Computed values

Formula; Symmetry; Functional; Remark; ΔE_f [eV atom⁻¹]
wurtz-kesterite GeLi₂Se₄Zn; -; PET-MAD-S 1.6 (machine-learned potential); -; -0.92
tetragonal Ag₂BeI₄; I4̄2m; DFT-PBEsol; -; -0.53
KNa2TlBr4; P2/m; PET-OMat-S+D3(BJ) (machine-learned potential); -; -1.67
hexagonal B₄ScTa; P6/mmm; PET-MAD-S 1.6 (machine-learned potential); -; -0.91
monoclinic Hf₃S₈Ti; C2/m; DFT-r2SCAN; -; -1.64
rhombohedral AlAsB₃N₃; R3m; AM05; -; -0.47
orthorhombic Cl₅CsK₄; Immm; DFT-r2SCAN; -; -2.22
monoclinic CNRu₂W₂; Pm; DFT-HSE06; -; 0.15
tetragonal Al₄Pd₅Sc; P4/mmm; DFT-HSE06; doubtful: it includes the strain energy of another functional's geometry; -1.05
tetragonal Si₂V₃; P4/mbm; rMS-RPBEl; -; -0.50
HgZn3Te2S2; Cm; rMS-RPBEl; -; -0.38
tetragonal GaIn₄Sc₆Sn; I4/mmm; TM; -; -0.55
hexagonal GaO₃PSr₃; P6₃/mmc; DFT-PBEsol; -; -1.93
Zn2SnS4; I-42m; SG4; -; -0.55
Ta5Hg; P4/mmm; DFT-PBEsol; -; 0.18
Ba2MgInAl6; C222; DFT-PBEsol; -; -0.25